When Si-site Ir (Ir_Si) in α-cristobalite silicon dioxide in #92 (1 in 8) is calculated with DD-PBE0, the computed maximum gap around the Fermi energy is 6.189 eV, the computed occupied-unoccupied gap is 6.189 eV, the net μ_spin per cell is 3 μB and the highest spin moment of any atom is 1.630 μB. In experiments on undoped SiO2 (phase not stated), the band gap is 9.0 eV (300 K).

When Al₆PAsSb₄ in #1 is calculated with vdW-DF3-opt1, the computed maximum gap around the Fermi energy is 0.835 eV and the computed occupied-unoccupied gap is 0.835 eV.

We ran GW (G0W0@r²SCAN) on BaBe₂ZnB₂O₆F₂ in #147 and found that its computed maximum gap around the Fermi energy is 8.034 eV and its computed occupied-unoccupied gap is 8.034 eV.

We ran HSE06 hybrid DFT on S-site Sb (Sb_S) in Cs₂Pt₃S₄ in #69 (1 in 16) and found that its computed maximum gap around the Fermi energy is 1.575 eV, its computed occupied-unoccupied gap is 0.745 eV, its net μ_spin per cell is 1 μB and its highest spin moment of any atom is 0.173 μB.

When Li3VOF5 in P1 is calculated with HSE06 hybrid DFT (remark: doubtful), the computed maximum gap around the Fermi energy is 4.392 eV.

We ran RS-DDH on a neutral vacant Nb site (Va_Nb) in BaSnNb₂O₈ in #2 (36-atom cell) and found that its computed maximum gap around the Fermi energy is 3.712 eV, its computed occupied-unoccupied gap is 3.712 eV, its net μ_spin per cell is 1 μB and its highest spin moment of any atom is 0.326 μB.

We ran mBJ on F-site O (O_F) in CsCl-type potassium fluoride (1 in 16) and found that its computed maximum gap around the Fermi energy is 7.446 eV and its computed occupied-unoccupied gap is 0.000 eV. Experiment gives undoped KF (rocksalt, Fm-3m) a band gap of 10.9 eV (80 K, direct, Γ15(3/2)-Γ1 interband threshold, optical absorption).

We ran MS-B86bl on Hf substituting for Sc (site 3 of 3) in Y2Sc3In2N7 in R3m (1 in 9) and found that its computed maximum gap around the Fermi energy is 0.831 eV and its computed occupied-unoccupied gap is 0.000 eV.

When a neutral vacant Sr site (Va_Sr) (12-fold site) in strontium phosphide in #164 (30-atom cell) is calculated with DD-RSH-CAM (remark: doubtful: the moment doesn't fit the electron count, so bands are partly filled on this k-mesh), the computed maximum gap around the Fermi energy is 0.836 eV, the computed occupied-unoccupied gap is 0.000 eV, the net μ_spin per cell is 1.5 μB and the highest spin moment of any atom is 0.115 μB.

When In₃GaAl₃N₇ in #8 is calculated with HSE06 hybrid DFT, the computed maximum gap around the Fermi energy is 2.079 eV and the computed occupied-unoccupied gap is 2.079 eV.

We ran r2SCAN meta-GGA on a neutral vacant Se site (Va_Se) (site 6 of 6) in a sheet of ScBiSb₂Se₆ (20-atom cell) and found that its computed maximum gap around the Fermi energy is 0.726 eV and its computed occupied-unoccupied gap is 0.726 eV.

When ScInN₂ in #156 is calculated with DFT (PBEsol), the computed maximum gap around the Fermi energy is 0.884 eV and the computed occupied-unoccupied gap is 0.884 eV.